Si, Cl–C defect pair (Cl_i–C_Si), charge +1, C1 symmetry, local vibrational mode: the 3rd highest of 3
functional: DFT (r2SCAN)
Δω_harm (¹²C→¹³C at defect C): -17.1 cm⁻¹

α-quartz SiO2 (P3221), C on O's site next to interstitial H, charge 0, C1 symmetry, local vibrational mode: the highest of 2, mainly a stretch of C-H
functional: DFT (r2SCAN)
harmonic frequency shift on replacing the defect's hydrogen with deuterium: -847.9 cm⁻¹
harmonic isotopic frequency ratio ω_H/ωD (D substituted for the H atom of the defect): 1.363
Δω_harm (¹²C→¹³C at defect C): -9.0 cm⁻¹

monoclinic HfO2 (P21/c, No. 14), H–Si defect pair (H_i–Si_Hf), charge +1, C1 symmetry, local vibrational mode: the 4th highest of 6, mainly a stretch of O-Si
functional: DFT (r2SCAN)
remark: its lab check passed, but had no case like this
isotopic shift Δν in the harmonic approximation (³⁰Si relative to ²⁸Si at the Si atom of the defect): -5.0 cm⁻¹
Δω_harm (¹⁶O → ¹⁸O at an O site 1.64 Å from the defect Si): -31.3 cm⁻¹